Simulation summary

formula; symmetry; system; functional; remark; result
anatase (O₂Ti); -; Cu_Ti center, ground-state configuration in each charge state; HSE06 hybrid DFT; not checked against measurements; "(-1/-2) CTL above the VBM 1.67 eV; pressure coefficient of ε(-1/-2) − EV 26 meV/GPa; pressure dependence of the (-1/-2) level depth below EC, d(EC − ET)/dP -27 meV/GPa"
Se-for-Mo substitution in a suspended 2H Janus MoSSe monolayer; -; -; dielectric-dependent range-separated hybrid r²SCAN; such values missed their lab check; "(+1/0) CTL above the VBM 0.57 eV; (+1/0) CTL below the CBM 2.02 eV; charge-state transition energy E(+1/0) on the absolute vacuum scale -5.76 eV; (0/-1) CTL above the VBM 1.65 eV; (0/-1) CTL below the CBM 0.94 eV; charge-state transition energy E(0/-1) on the absolute vacuum scale -4.68 eV"
CaF₂; #225; Si_F center; G0W0 from r²SCAN + r²SCAN relaxation energies; "the host's gap may be too narrow; not converged with the cell's size; not checked against measurements"; "(+2/+1) CTL above the VBM 7.09 eV; (-2/-3) CTL above the VBM 9.70 eV"
N₂_S defect in free-standing single-layer 2H-WS₂; -; -; HSE06 hybrid DFT; "the same atoms are lower as another defect; such values missed their lab check"; "(+1/0) CTL above the VBM 0.17 eV; (+1/0) CTL below the CBM 2.19 eV; charge-state transition energy E(+1/0) on the absolute vacuum scale -5.94 eV"